Calculations on monoclinic TaNb$_{5}$C$_{3}$ (Cm, No. 8) with DFT-r2SCAN yield a density of states within about 0.4 eV of the Fermi level of 0.429 states/eV per atom, a highest zone-centre vibration of the computed cell of 654.4 cm⁻¹ and an energy of mixing from Nb2C and Ta2C in the P-31m structure of -1.101 meV/atom.
With HSE03, we obtain for orthorhombic Cs$_{2}$ZnCl$_{2}$F$_{3}$ (Cmmm, No. 65) a density of states within about 0.4 eV of the Fermi level of 0.331 states/eV per atom and a highest zone-centre vibration of the computed cell of 480.4 cm⁻¹.
With SCAN, we obtain for orthorhombic ZrMoS$_{4}$ (Pmmn, No. 59) (+3.6% uniaxial strain along [100]) a density of states within about 0.4 eV of the Fermi level of 0.561 states/eV per atom.
With r2SCAN+SOC, we obtain for tetragonal La$_{4}$Pd$_{3}$O$_{8}$ (I4/mmm, No. 139) (-0.8% biaxial strain in the (001) plane) a density of states within about 0.4 eV of the Fermi level of 0.148 states/eV per atom.
Calculations on monoclinic Ta$_{10}$CoIr (C2/m, No. 12) with rev-vdW-DF2 yield a density of states within about 0.4 eV of the Fermi level of 0.770 states/eV per atom, a spin polarisation near the Fermi level of 2.42 % and a largest spin moment on one atom of 0.683 μB.
With DFT-r2SCAN, we obtain for tetragonal Hf$_{2}$Si (I4/mcm, No. 140) (remark: doubtful) a density of states within about 0.4 eV of the Fermi level of 0.361 states/eV per atom.
Calculations on nine-layer rhombohedral BaRuO$_{3}$ (+5.4% shear strain between [1-100] and [11-20]) with r2SCAN+SOC yield a density of states within about 0.4 eV of the Fermi level of 0.577 states/eV per atom.
Calculations on In3S2 (C2/m) with DFT (LDA) yield a density of states within about 0.4 eV of the Fermi level of 0.234 states/eV per atom.
With BLYP, we obtain for HfNb3PdIn (P1) a density of states within about 0.4 eV of the Fermi level of 0.789 states/eV per atom.
Calculations on hexagonal LaZn$_{2}$ (P6/mmm, No. 191) with DFT-r2SCAN yield a density of states within about 0.4 eV of the Fermi level of 0.867 states/eV per atom and a highest zone-centre vibration of the computed cell of 170.3 cm⁻¹.
Calculations on cubic In$_{4}$Ni$_{4}$BiSb$_{3}$ (P-43m, No. 215) with DFT-PBEsol yield a density of states within about 0.4 eV of the Fermi level of 0.428 states/eV per atom, a highest zone-centre vibration of the computed cell of 186.6 cm⁻¹ and an energy of mixing from InNiSb and InNiBi in the F-43m structure of 1.581 meV/atom.
Calculations on tetragonal In$_{2}$AsN (P4/mmm, No. 123) with DFT-r2SCAN yield a density of states within about 0.4 eV of the Fermi level of 0.411 states/eV per atom and a highest zone-centre vibration of the computed cell of 262.0 cm⁻¹.